First-principles data

Compound  System  Theory  Remark  Result
gaseous VCpF  name: (cyclopentadienyl)fluorovanadium  ωB97M-V//ωB97X-D3(BJ)  not checked against measurements; a ground state's spin is unsure; the ion is at best metastable  vertical detachment energy (VDE) of the anion 0.21 eV
F–H bond scission in adsorbed HF on Ru(0001) with a F precoverage of 11.8 × 10^14 cm⁻²  1.02 nm² cell  harmonic transition-state theory on optB88-vdW//rev-vdW-DF2  the same calculation in rev-vdW-DF2 missed its lab check on clean surfaces' barriers  common logarithm of the rate constant of the back reaction in s⁻¹ per site, at 300 °C and unit coverages 8.3; log10 γ (reaction probability per gas-phase collision with the surface, no blocking by the layer, 300 °C) -11.4
conversion of surface-bound H2O2 to surface-bound OOH and one H adatom on Rh(111) with acac preadsorbed at an areal density of 1.9 nm⁻²  1.57 nm² cell, acac: acetylacetonate  harmonic transition-state theory on rev-vdW-DF2  this method missed its lab check on clean surfaces' barriers; an adsorbed state may be short-lived; only an estimate, as no saddle converged; may be too fast, as any rise to the separated fragments isn't counted; a reactant or product has no intact minimum; further bonds break past the saddle  base-10 logarithm of the forward reaction rate constant in s⁻¹ at 200 °C 9.2; base-10 logarithm of the forward reaction rate constant in s⁻¹ at 300 °C 9.9; base-10 logarithm of the forward reaction rate constant in s⁻¹ at 400 °C 10.4
amorphous phase of TiO2  one H2O molecule, at one cell's bottleneck, in a ring of 7 Ti and 7 O atoms, centred 1.6 Å from the nearest atom of the undisturbed glass, closest contact H to O 1.48 Å  transition-state theory on r2SCAN+rVV10  not checked against measurements; a learned potential made the glass; bonds of the glass change; for the intact gas, which may also react with the glass; a lower path may be missing; uncertain by an order of magnitude or more; a real film may be far more permeable  log10(P in mol/m/s/Pa) for the given cell, dilute-gas regime, 200 °C -33.4; log10(P in mol/m/s/Pa) for the given cell, dilute-gas regime, 400 °C -28.3
a-GaZnO (Ga:Zn = 1:5)  O atom (neighbours Zn at 1.98 Å (which has 4 O), Zn at 2.02 Å (4 O), Zn at 2.10 Å (3 O), Zn at 2.16 Å (4 O), Zn at 2.30 Å (4 O); 2.86 Å from the defect) at an O vacancy (charge 0; the missing O was bonded to 4 Zn; nearest metals Zn at 1.5 Å, Zn at 1.5 Å, Zn at 1.9 Å, Zn at 2.4 Å and Zn at 3.4 Å)  r2SCAN ΔSCF  not checked against measurements; a learned potential made the glass  O 1s chemical shift in binding energy, referenced to the average of all O sites in the defect-free film -0.23 eV
amorphous In-Ga-Zn-O (In:Ga:Zn = 5:1:6)  O atom (bonded to 1 In, 1 Ga and 2 Zn at 1.88 to 2.29 Å), defect-free, quenched sample 6  LAK on r2SCAN geometries  such values missed their lab check; a learned potential made the glass; the sign means little, as η is near 1  ¹⁷O quadrupolar coupling constant C_Q -2.08 MHz
clean TiN(100) surface  one impact of a neutral 25 eV Ar atom, incident along the normal, aimed at a point 0.1 Å from the highest Ti atom, on a line that passes 0.10 Å from Ti 0.2 Å below the top and 0.10 Å from N 2.2 Å below the top, slab at 0 K  r2SCAN molecular dynamics  not checked against measurements; one trajectory, not a mean  kinetic energy Ek of Ar after scattering from the surface 3.14 eV; Ar energy retention on reflection 12.6 %; angle between the outgoing direction of the reflected Ar and the surface normal 6 degrees; change in flight direction of the Ar projectile on reflection 174 degrees
amorphous In-Ga-Zn-O (In:Ga:Zn = 2:3:1)  O atom (bonded to 3 In and 1 Ga; to 2 In and 1 Ga without the defect; 3.34 Å from the defect) at interstitial H (charge -1; as a hydroxyl; nearest metals Ga at 2.3 Å, In at 2.8 Å, In at 2.8 Å, In at 2.9 Å and Ga at 2.9 Å)  HSE06 on r2SCAN geometries  such values missed their lab check; a learned potential made the glass; metals trap two of the electrons, and in HSE06 such forms are almost never as stable as charge +1; includes a lasting rearrangement of the glass  ¹⁷O quadrupolar coupling constant C_Q 2.26 MHz
reaction SiH3Cl* → SiH2Cl* + H* on Si-terminated tetragonal MoSi2(112) precovered with 2.4 (CH3)3CN per nm²  1.65 nm² cell  harmonic transition-state theory on optB88-vdW//rev-vdW-DF2  the same calculation in rev-vdW-DF2 missed its lab check on clean surfaces' barriers  base-10 logarithm of the forward reaction rate constant in s⁻¹ at 200 °C 4.4; base-10 logarithm of the forward reaction rate constant in s⁻¹ at 300 °C 5.5; base-10 logarithm of the forward reaction rate constant in s⁻¹ at 400 °C 6.3; common logarithm of the rate constant of the back reaction in s⁻¹ per site, at 300 °C and unit coverages 0.1; log10 γ (reaction probability per gas-phase collision with the surface, no blocking by the layer, 300 °C) -5.9
solid In(C8H13O3)3 (C8H13O3 has SMILES CC([O-])=CC(=O)OC(C)(C)C)  molecular crystal, space group P21/c, 4 formula units per primitive cell, hypothetical packing copied from the Fe analogue  r2SCAN-D4//rev-vdW-DF2  the same calculation in rev-vdW-DF2 missed its lab check on differences between like compounds  static energy of sublimation ΔE_sub, phonons and molecular vibrations excluded 143.8 kJ/mol; sublimation enthalpy at 298 K from the static energy with a −2RT correction 138.9 kJ/mol; ΔE_disp (D4 part of the static sublimation energy) 102.6 kJ/mol
monoclinic HfO2  Ta_Hf-Ba_Hf pair, net spin 1 μB at charge 0 and 0 μB at charge -1, in a metastable form at charge -1  HISS + one-dimensional multiphonon theory with HSE06 coupling  one charge is never the lowest (negative U); the host also self-traps holes; from an extrapolated curve; near or past the s-wave limit, so it only shows fast capture; such values missed their lab check badly, and real capture can be far faster  σp (direct multiphonon, 300 K, q = -1) 6.8e-15 cm²
bare (110)-oriented tantalum surface  F atom (in C4F2; bonded to C; F-C 1.35 Å) of reacted hexafluorobutadiene (split into 4 × F (on Ta) and C4F2 (on Ta)), coverage 0.81 per nm²  r2SCAN on r2SCAN+rVV10 geometries  other products may be lower  Bader atomic charge q(F) in the electronic ground state -0.67 e; Q_Bader of F (final state, incl. core-hole charge) 0.02 e; core-hole-induced increase in the adsorbate's Bader electron count (overestimates CT) 0.75
reaction of Ir(C5H7O2)(cod) with BCl3 in the gas phase to give Ir(cod)Cl and BCl2OC(CH3)(CHC(CH3)(O))  acac: acetylacetonate, cod: 1,5-cyclooctadiene  PW6B95-D3(BJ)//ωB97X-D3(BJ)  not checked against measurements  enthalpy change at 298 K from the separated reactants to the singlet activated complex of step 1 of 2 1.1 kJ/mol
step SiH3* → SiH2* + H* on Si-precovered CsCl-type RuSi(110) (Ru/Si termination, 14.4 Si nm⁻²)  0.97 nm² cell  harmonic transition-state theory on optB88-vdW//rev-vdW-DF2  the same calculation in rev-vdW-DF2 missed its lab check on clean surfaces' barriers; the surface itself rearranges; the barrier may be too high, as the path starts above the reactants' lowest state  base-10 logarithm of the forward reaction rate constant in s⁻¹ at 200 °C 2.0; base-10 logarithm of the forward reaction rate constant in s⁻¹ at 300 °C 3.7; base-10 logarithm of the forward reaction rate constant in s⁻¹ at 400 °C 4.9; common logarithm of the rate constant of the back reaction in s⁻¹ per site, at 300 °C and unit coverages 3.6
amorphous Ga2O3  O atom (bonded to 3 Ga; 3.06 Å from the defect) at an O vacancy holding one H (charge -1; as H on metal; the missing O was bonded to 3 Ga; nearest metals Ga at 1.4 Å, Ga at 1.7 Å, Ga at 2.1 Å, Ga at 3.1 Å and Ga at 3.5 Å)  r²SCAN  not checked against measurements; a learned potential made the glass; metals trap two of the electrons; without the cell's charged background, about 0.2 eV higher per unit of positive charge; with the core hole its sign may differ  initial-state chemical shift of the O 1s binding energy from its mean in the defect-free film 0.13 eV; initial-state ΔBE(O 1s) vs. the same atom without the defect -0.19 eV
NO on a β-Si3N4(0001) substrate with OH and NH areal densities of 6.0 and 6.0 nm⁻², respectively  coverage 0.67 per nm², intact  ωB97M-V//r2SCAN+rVV10  not checked against measurements; the surface is metastable, as it has a lower form  adsorption energy, defined as E(adsorbate/surface) − E(surface) − E(free adsorbate) -0.20 eV